Computed values

Compound & Symmetry & Case & Theory & Remark & Result \\
\hline
iridium monosilicide (IrSi) & Pnma & Co interstitial defect (Co_i) & PBEsol on r²SCAN geometries & not checked against measurements & Co defect formation energy (reference: elemental bulk Co) 0.78 eV \\
amorphous In-Ga-Zn-O (In:Ga:Zn = 3:1:1) & - & 42 In atoms, defect-free quenched configuration #7 & r2SCAN meta-GGA & not checked against measurements; a learned potential made the glass & initial-state σ(ΔEB) of In 1s across atoms 0.30 eV; minimum minus mean In 1s binding energy in the initial-state approximation -0.52 eV; largest positive deviation of the initial-state In 1s core-electron binding energy (CEBE) from its mean over the atoms 0.51 eV \\
low quartz (silica) & - & pair made of Ga substituting for Si and S substituting for O (GaSi–SO), charge 0, spin 1/2, about C1 symmetry, nucleus: O with 2 Si at 1.62 Å, 3.35 Å from the atom with the most spin & PBEsol on HSE06 geometries & - & ¹⁷O Fermi contact term -4.44 MHz; anisotropic part b of the ¹⁷O hyperfine interaction (A∥ = a_iso + 2b) -1.77 MHz; e²qQ/h for ¹⁷O -5.05 MHz; Voronoi spin population of the atom 0.014 electrons \\
atomic I adsorbed on Co/Si-terminated CoSi(100) precovered with 3.4 CO per nm² & - & 1.17 nm² cell & rev-vdW-DF2 & - & shortest interfacial I–Co bond, adsorbate I to surface Co 2.64 Å; shortest interfacial I–Si bond, adsorbate I to surface Si 2.67 Å \\